Task: estimate the PBEsol on HSE06 geometries result for Sn on Hf's site next to interstitial Cu in monoclinic HfO2 [P21/c] (charge 0, spin 1/2, about C1 symmetry, nucleus: Cu with 3 O at 1.97 to 2.03 Å, 1 Sn at 2.45 Å and 2 Hf at 2.75 Å, part of the defect, 2.45 Å from the atom with the most spin) (remark: transition-metal guests' couplings missed their lab check; this charge is never the stable one; the orbital term is left out, and may be large).
Answer: dipolar ⁶³Cu hyperfine coupling A_dip (A∥ = A_iso + 2A_dip) 30.4 MHz

Q: What does HSE06 give for the C_O–Cuᵢ pair in quartz (silica) [No. 154] (charge +2, spin 1/2, about C1 symmetry, nucleus: Cu with 2 O at 1.86 to 1.89 Å and 1 C at 2.11 Å, part of the defect, 2.11 Å from the atom with the most spin) (remark: transition-metal guests' couplings missed their lab check; may be spin-contaminated; the orbital term is left out, and may be large)?
A: The dipolar ⁶³Cu hyperfine coupling A_dip (A∥ = A_iso + 2A_dip) is -187 MHz.

Task: estimate the PBEsol on HSE06 geometries result for the Cu_Zn–Ga_Zn pair in ZnO (zinc oxide) (charge +1, spin 1/2, about C1 symmetry, nucleus: Cu with 4 O at 1.91 to 2.20 Å, part of the defect and with the most spin) (remark: transition-metal guests' couplings missed their lab check; the orbital term is left out, and may be large).
Answer: dipolar ⁶³Cu hyperfine coupling A_dip (A∥ = A_iso + 2A_dip) -206 MHz

Task: estimate the DD-PBE0 on HSE06 geometries result for a Cu_Hf center in zircon-type hafnium silicate (charge -2, spin 1/2, about C2v symmetry, nucleus: Cu with 4 O at 2.06 to 2.11 Å, part of the defect and with the most spin) (remark: transition-metal guests' couplings missed their lab check; the orbital term is left out, and may be large).
Answer: dipolar ⁶³Cu hyperfine coupling A_dip (A∥ = A_iso + 2A_dip) -311 MHz